Calculated properties

rev-vdW-DF2 gives RuF5* dissociation to RuF4* + F* on the Ru/Si termination of CsCl-type RuSi(110), F-precovered at 10.3 nm⁻² (simulation cell of 0.97 nm² in the surface plane) (remark: this method missed its lab check on clean surfaces' barriers; the layer has a lower arrangement that the search missed; the surface itself rearranges; counts from the reactant's rearranged layer; the top may be too high, as its layer is in a higher form than the reactant's; the search may have missed a lower arrangement of the layer; may include a further rebuilding of the surface; the layer is metastable; any barrier to entering the layer is left out; no saddle was found on the path) an energy of the proposed path's top relative to the gas-phase reactant of -3.70 eV.
r2SCAN predicts that substitutional tin (Sn_Ga) with additional hydrogen near the a-HfO$_{2}$/a-InGaZnO$_{4}$ heterointerface (depth in a-InGaZnO$_{4}$ = 1.2 Å, relative to interface 1) (remark: one site in one model; includes a wider rearrangement of the stack; not checked against measurements) has a binding energy (positive if bound) relative to a free H atom (charge 0 before and after) of 3.70 eV.
PW6B95-D3(BJ)//ωB97X-D3(BJ) predicts that the product complex of the gas-phase ligand exchange Rh(C2H4)2(acac) + SiH2Cl2 → Rh(C2H4)2Cl + SiH2ClOC(CH3)(CHC(CH3)(O)) (singlet; acac: acetylacetonate) (remark: not checked against measurements) has an enthalpy at 298 K relative to the separated reactants of -42.5 kJ/mol.
r2SCAN on HSE06 geometries predicts that the complex formed by carbon-site fluorine and silicon-site vanadium in 4H-silicon carbide [P6$_{3}$mc] (4H polytype, charge +1, spin 3/2, on the hexagonal site of C and the quasi-cubic site of Si, about C1 symmetry, nucleus: Si with 4 C at 1.86 to 1.89 Å, 3.12 Å from the atom with the most spin) (remark: this charge is never the stable one; a state with opposed spins is lower; the ground state is unsure) has a net spin on the atom (in its Voronoi cell) of 0.018 electrons.
r2SCAN+rVV10//rev-vdW-DF2 predicts that the reaction AlH(CH3)2* → AlH(CH3)* + CH3* on Al/Ni-terminated NiAl(110) precovered with 22.4 Ni per nm² (0.94 nm² cell) (remark: the same calculation in rev-vdW-DF2 missed its lab check on clean surfaces' barriers; the surface itself rearranges; may include the slab's own magnetism) has an energy of the transition state relative to the gas-phase reactant of -2.76 eV and an energy of the transition state less that on the clean surface, both relative to the gas of -0.99 eV.
HSE06 on r2SCAN+rVV10 geometries gives polar orthorhombic (Pca21) ZrO2 with Mg on 6.25% of the cation sites and compensating vacancies on 3.12% of the O sites ((001) film at 0% biaxial strain, one quasi-random Zr30Mg2O62 cell, uniform polarization reversal with the polar and spacer layers swapping roles) (remark: the polar phase is strongly distorted) a calculated band gap (at the transition state) of 5.25 eV.
RPA@PBEsol//r2SCAN+rVV10 predicts that the reaction O(surface) + 2 HCl(g) → 2 Cl(surface) + H2O(g) on Cl-substituted α-Al$_{2}$O$_{3}$(1-102) (initially bare, 6.6 O replaced per nm², 2 Cl per replaced O) (1.22 nm² surface cell) (remark: not checked against measurements; a rebuilt layer, which a real surface needn't reach) has a mean reaction energy (from zero up to this coverage) of -0.48 eV.
RPBE ΔSCF on r2SCAN+rVV10 geometries gives an O atom (in Cl3MoO; bonded to Mo, and to Ir of the surface) of reacted MoOCl4 (split into Cl3MoO (on Ir and O) and Cl (on Ir)) on Ir(111), with a quarter layer of O in fcc hollows (2×2) (coverage 0.98 per nm²) (remark: not checked against measurements; other products may be lower) a core-level O 1s binding-energy shift (relative to O bonded to Mo in gaseous MoOCl4, after adding the adsorbate-free surface's work function) of -3.09 eV.
r2SCAN on r2SCAN+rVV10 geometries predicts that an S atom (bonded to 2 O, and to Ti of the surface) of intact adsorbed SO2 on clean TiN(100) surface (θ = 0.86 nm⁻²) has a Bader charge of S (ground state) of 1.22 e, a Bader charge of S (with the core hole, counting its charge) of 0.87 e and an adsorbate's gain of Bader electrons with the core hole (which overstates the charge transfer) of 0.68.
rev-vdW-DF2//r2SCAN+rVV10 gives the reaction Cl(g) → Cl(surface) on Ge(111) terminated with 1 ML Cl (one per top Ge atom) and carrying an extra 6.4 Cl/nm² (1.25 nm² surface cell) (remark: r2SCAN+rVV10 missed its lab check on metals; a rebuilt layer, which a real surface needn't reach) a mean reaction energy (from zero up to this coverage) of -2.46 eV.
r2SCAN predicts that monoclinic HfO$_{2}$ (100) twin boundary, N on O site (defect charge -1, 1 atom per 1.10 nm² of GB plane) (remark: not checked against measurements; no finite-size charge correction) has a segregation energy from a substitutional site in bulk HfO2 (negative if bound) (most stable site) of -0.05 eV.
r2SCAN gives a Zn atom (bonded to 4 O; 3.96 Å from the defect) at an O vacancy with one H 3.8 Å away (charge -1; as H on metal; the missing O was bonded to 2 Ga and 1 Zn; the metals nearest to the vacant site are Zn at 1.7 Å, Ga at 1.8 Å, Zn at 2.1 Å, Zn at 2.4 Å and Zn at 2.8 Å) in gallium zinc oxide (amorphous, 1 Ga per 2 Zn) (remark: not checked against measurements; a learned potential made the glass; metals trap two of the electrons, and in HSE06 such forms are almost never as stable as charge +1; without the cell's charged background, about 0.2 eV higher per unit of positive charge; with the core hole its sign may differ) an initial-state Zn 1s binding-energy shift (relative to its element's mean in the defect-free film) of -0.10 eV and an initial-state Zn 1s binding-energy shift (relative to the same atom without the defect) of 0.00 eV.